Computed values

LDA run on Ti3SeS2 [Cm], -1.6% [100] uniaxial strain (remark: doubtful) finished: mean density of states in a window of roughly ±0.2 eV centred on E_F = 0.206 states/eV per atom
WC run on ZnAl2 [P-3m1], (0001) biaxial strain, ε = -2% finished: mean density of states in a window of roughly ±0.2 eV centred on E_F = 0.355 states/eV per atom, avg. Fermi velocity v_F = 12.57 10⁵ m/s
PBE run on ScTaInC [P63mc], (0001) biaxial strain, ε = +1.6% finished: mean density of states in a window of roughly ±0.2 eV centred on E_F = 0.272 states/eV per atom
WC run on CoAg2Cu [Pmm2] finished: mean density of states in a window of roughly ±0.2 eV centred on E_F = 0.942 states/eV per atom, spin polarization near E_F = -67.34 %, largest local magnetic moment (spin contribution) = 1.655 μB
LDA run on MoP [P-6m2], -1% uniaxial strain along [11-20] finished: mean density of states in a window of roughly ±0.2 eV centred on E_F = 0.371 states/eV per atom, avg. Fermi velocity v_F = 6.483 10⁵ m/s, E_strained − E_unstrained = 1.337 meV atom⁻¹, stress along the uniaxial loading direction (positive for tension) = -3.077 GPa
PBEsol run on ZrTaVSi6 [P2] finished: mean density of states in a window of roughly ±0.2 eV centred on E_F = 0.267 states/eV per atom
PBEsol run on InGaTe3 [R32] (remark: doubtful) finished: mean density of states in a window of roughly ±0.2 eV centred on E_F = 0.104 states/eV per atom
LDA run on Cr3NiO6 [R3] (remark: not the ground state; doubtful) finished: mean density of states in a window of roughly ±0.2 eV centred on E_F = 0.881 states/eV per atom, spin polarization near E_F = 19.80 %